Simulation summary

formula, case, method, remark, "ΔE of the initial state vs. lone neutral DB, free H2 and one hole at E_VBM(Al0.25Ga0.75N) [eV]"
"N dangling bond bonded to two Ga and one Al, close to the interface of SiO2 on polar Al0.25Ga0.75N faces", "0.8 Å into the Al0.25Ga0.75N from interface 2, the N face, (000-1), of Al0.25Ga0.75N against SiO2, total charge +1, reaction: N-H + H on an anion → bare N + H2", HSE06, one path at one site in one model; not checked against measurements, -5.32